Within DFT-HSE06, NbNi2Si3 [P-4m2] is found to have an elastic stiffness c33 of 274.5 GPa, an elastic stiffness c44 of 46.91 GPa, a Poisson's ratio from the Hill-averaged bulk and shear moduli of 0.338, a longitudinal sound velocity v_l (polycrystalline) of 6.755 km/s, an isotropic aggregate V_S of 3.345 km/s and an elastic Debye temperature θ_D of 463.4 K.
Within DFT-PBEsol, AgNi2VS4 [P-42m] is found to have an isotropic aggregate V_S of 1.917 km/s and an elastic Debye temperature θ_D of 237.7 K.
Hf3VC2N2 [P4mm] was studied in DFT-r2SCAN, where its calculated band gap equals 0.00 eV.
Within SCAN+rVV10, TiAuZn2 [Fm-3m] is found to have a formation energy of -0.32 eV per atom.
beta-BeO (+1% [001] uniaxial strain) was studied in r2SCAN-L, where its E_strained − E_unstrained equals 0.794 meV per atom and its uniaxial stress (+ tensile, − compressive) equals 4.091 GPa.
ordered In0.125Ga0.5Al0.375P [R3m] was studied in DFT-HSE06, where its calculated band gap equals 1.74 eV.
Mg4Rh3Ir [R-3m] was studied in PET-OMat-S (machine-learned potential) (remark: without LO-TO splitting), where its highest optical phonon frequency at Γ equals 312 1/cm.
Within DFT (LDA), LiRhS2 [P-3m1] is found to have an elastic stiffness c13 of 45.35 GPa, an elastic stiffness c33 of 89.89 GPa, an elastic stiffness c44 of 36.97 GPa, a Poisson's ratio from the Hill-averaged bulk and shear moduli of 0.268, a longitudinal sound velocity v_l (polycrystalline) of 5.364 km/s and an isotropic aggregate V_S of 3.021 km/s.
Within DFT-PBEsol, Mn5Cu [Cmmm] (remark: doubtful) is found to have a density of states within about 0.2 eV of the Fermi energy of 1.207 states/eV per atom, a spin polarization P close to the Fermi level of 22.43 % and a maximum spin magnetic moment on a single atom of 1.625 μ_B.
Within DFT-r2SCAN, In5As4Sb [Imm2] is found to have an atomic volume of 29.8 Å^3/atom.
Within rMGGAC, PtCu3 [Pm-3m] (+3% uniaxial strain along [110], other dimensions held) is found to have a calculated band gap of 0.00 eV. When unstrained PtCu3 (ordered L1_2, Pm-3m) is measured, the band gap is 0 eV (metallic, no gap).
Within rev-vdW-DF2, Nb5CN4 [P-6m2] is found to have a density of states within about 0.2 eV of the Fermi energy of 0.318 states/eV per atom.
Within DFT-PBEsol, TaNbSi3C5 [P3m1] is found to have a bulk elastic modulus of 207 GPa.
Within SCAN, ordered In0.5Ga0.25Al0.25As [I-4] (lattice fixed to that of In2GaAlP4) is found to have a calculated minimum direct energy gap of 1.374 eV.
Within DFT-HSE06, ZrNiGe [P6_3mc] is found to have a formation energy of -0.89 eV per atom.
Sc4AsS4 [I4/m] was studied in DFT-PBEsol (remark: without LO-TO splitting), where its highest optical phonon frequency at Γ equals 312 1/cm.